First-principles data

crystal	symmetry	system	functional	remark	result
gaseous SbO2	-	name: antimony dioxide	ωB97X-D3(BJ)	-	minimum Sb–O distance between central atom and ligand 1.789 Å; longest centre–ligand distance r_max(Sb–O) 1.955 Å; O-Sb-O bond angle 104 deg
aqueous conversion of [Zr(SO3)(OH)2(H2O)4] (dodecahedral, singlet, ligand bound by 2 O) to [Zr(SO3)(OH)2(H2O)2] (octahedral, singlet, ligand bound by 2 O)	-	balanced by liquid water; ligand, in any protonation state: sulfite	ωB97M-V/SMD//B3LYP-D4 with no outer waters	not checked against measurements	standard Gibbs free energy change at 25 °C -9.8 kJ/mol
amorphous InGaZnO4	-	O atom (bonded to 1 Ga and 2 Zn; 2.69 Å from the defect) at interstitial H (charge -1; as a hydroxyl; nearest metals Zn at 2.6 Å, Zn at 2.7 Å, In at 2.7 Å, In at 2.9 Å and Zn at 3.4 Å)	LAK on r2SCAN geometries	such values missed their lab check; a learned potential made the glass; it may ionize in a larger cell; metals trap two of the electrons, and in HSE06 such forms are almost never as stable as charge +1	nuclear quadrupole coupling constant C_Q of ¹⁷O 3.70 MHz
addition MoO2F2(g) + HCHO(g) → Mo(HCOO)(OH)F2(g)	-	-	ωB97M-V//ωB97X-D3(BJ)	not checked against measurements	TS enthalpy at 298 K relative to separated reactants (singlet pathway, step 2 of 2) 184.5 kJ/mol
amorphous multicomponent oxide with In, Ga and Zn cations in a mole ratio of 1:3:6	-	O atom (bonded to 1 Ga and 3 Zn; 2.61 Å from the defect) at an O vacancy holding one H (charge -1; as H on metal; the missing O was bonded to 2 Ga and 1 Zn; nearest metals Ga at 1.8 Å, Zn at 2.0 Å, Ga at 2.4 Å, Zn at 2.5 Å and Zn at 3.1 Å)	r²SCAN	such values missed their lab check; a learned potential made the glass; it may ionize in a larger cell; metals trap two of the electrons, and in HSE06 such forms are almost never as stable as charge +1	nuclear quadrupole coupling constant C_Q of ¹⁷O 1.95 MHz; EFG tensor asymmetry 0.68
cubic Al2La	Fd-3m, No. 227	0.2 atomic percent excess aluminum	RPBE + transition-state theory with r2SCAN vibrations	the same calculation in r2SCAN missed its lab check on diffusion in compounds; a lower path may exist	diffusion activation energy Q of Al for net transport, not tracer diffusion, at 300 °C 1.53 eV; base-10 logarithm of the net-transport diffusion coefficient of aluminum, as distinct from its tracer value, in cm²/s at 100 °C -27.7; base-10 logarithm of the net-transport diffusion coefficient of aluminum, as distinct from its tracer value, in cm²/s at 300 °C -20.5; base-10 logarithm of the net-transport diffusion coefficient of aluminum, as distinct from its tracer value, in cm²/s at 400 °C -18.5
reactant complex of the gas-phase ligand exchange Al(CH3CH(CH3)O)(CH3)2 + SiH3N(CH3)2 → Al(CH3CH(CH3)O)(N(CH3)2)(CH3) + SiH3CH3	-	spin-zero state	ωB97X-D3(BJ)	-	Si–C distance (bond formed in the reaction) 3.97 Å; Mayer bond order of the Si–C bond formed in the reaction 0.00
magnesium aluminate spinel	Fd-3m, No. 227	cobalt replacing magnesium, μi = μi(pure element) for every species	r2SCAN with HSE06 band edges	not checked against measurements	formation energy with the Fermi level at midgap 3.63 eV; q minimizing the formation energy E_f(q) at EF = Eg/2 above the VBM 0.00 e
gallium nitride (GaN)	-	pair made of an interstitial fluorine atom and an interstitial hydrogen atom, charge +1, spin 1/2, about C1 symmetry, nucleus: Ga with 4 N at 1.93 to 1.96 Å, 4.32 Å from the atom with the most spin	HSE06	a lower, rearranged state exists; the isotropic part lacks core polarization	gallium-69 contact hyperfine constant 16.7 MHz; axial hyperfine coupling constant b of ⁶⁹Ga (with A∥ = a + 2b) 4.68 MHz
elementary step NH3* → NH2* + H* on O-covered Mo(110) with 10.7 preadsorbed O atoms per nm²	-	surface cell area 1.12 nm²	harmonic transition-state theory on rev-vdW-DF2	this method missed its lab check on clean surfaces' barriers; the layer rearranges into a lower form than its reference; the layer has a lower arrangement that the search missed; the barrier may be too high, as the path starts above the reactants' lowest state	log10 of the reverse rate constant in s⁻¹ at 300 °C, per site at unit coverages 0.1
second transition state in the aqueous cleavage of the Zr-O bond of Zr(OH)2F-OZr(OH)3 (a cluster model of ZrO2) by H2O2 (keeping its O-O bond)	-	3 further explicit waters, etchant at 1 mol/L, a path on which the metal first binds the new group; at this point: H transfer	ωB97M-V/SMD//B3LYP-D4	-	Wiberg bond order (WBO) of the zirconium–oxygen bond to the leaving group 0.49; intrinsic atomic orbital (IAO) charge on the Zr center 1.76 e; IAO-derived partial atomic charge on the O being displaced -0.83 e
β-Si3N4(0001) with 6.0 NH2 and 6.0 NH per nm²	-	Hf atom (bonded to 4 O, and to N of the surface) of intact adsorbed Hf(OMe)4, coverage 0.67 per nm²	PBEsol ΔSCF on r2SCAN+rVV10 geometries	not checked against measurements; less sure for a transition metal in a compound	core-level Hf 4f7/2 binding-energy shift (relative to Hf bonded to 4 O in gaseous Hf(OMe)4) -1.35 eV
zircon-type hafnium silicate	-	vacant oxygen site, charge -3, spin 1/2, about Cs symmetry, nucleus: Hf with 6 O at 2.20 to 2.74 Å, 1 Si at 2.53 Å and 1 Hf at 3.06 Å, with the most spin	HSE06	hardly checked against measurements for such a metal; the state is in doubt; the orbital term is left out, and may be large; the isotropic part lacks core polarization	smallest-magnitude principal value of the ¹⁷⁷Hf hyperfine tensor -17.7 MHz; principal component of A(¹⁷⁷Hf) with the second-largest magnitude -39.1 MHz; largest-magnitude principal value of the ¹⁷⁷Hf hyperfine tensor -58.6 MHz
surface reaction N2H4(ads) + Cl(ads) → NH2NH(ads) + HCl(ads) on Ir(111)	-	-	harmonic transition-state theory on RPBE//rev-vdW-DF2	a lower minimum lies just before the saddle	log10 of the forward reaction rate per site in s⁻¹ at unit coverages and 200 °C 7.2; log10 of the forward reaction rate per site in s⁻¹ at unit coverages and 300 °C 8.5; log10 of the forward reaction rate per site in s⁻¹ at unit coverages and 400 °C 9.4
MoC	P-6m2	Ru migration by the vacancy mechanism, on Mo's site, paired with a vacancy of Mo	RPBE on r2SCAN geometries	not checked against measurements; activation energies built on it missed their lab check	migration energy along [001] 3.24 eV; upper bound on the barrier to 3D long-range migration, Em 3.54 eV; maximum saddle-point energy of the dopant-moving jumps, with the lowest dopant–vacancy pair as zero 1.96 eV
non-crystalline In-Ga oxide of metal composition In:Ga = 3:1	-	In atom (bonded to 6 O at 2.07 to 2.41 Å), pristine, quenched model 4	r2SCAN with semicore states	such values missed their lab check, which had only other elements; a learned potential made the glass	C_Q(¹¹⁵In) -177 MHz